First-principles data

| crystal | system | theory | remark | isotropic hyperfine interaction constant for the osmium-189 nucleus [MHz] |
|---|---|---|---|---|
| rutile (O2Ti) | Os_Ti defect, charge -1, spin 1/2, about C2h symmetry, nucleus: Os with 6 O at 2.00 to 2.06 Å, part of the defect and with the most spin | DD-PBE0 on HSE06 geometries | transition-metal guests' couplings missed their lab check; much of the isotropic part may be the PAW potential's error; the PAW potential made test molecules' isotropic parts too large; the orbital term is left out, and may be large; the isotropic part lacks core polarization | -319 |